First-principles data

Cu2MnGeS4 (space group Pmn21), (010) surface, ending in 2 S over 2 Cu, from the bulk band edges / r²SCAN / electron affinity 4.13 eV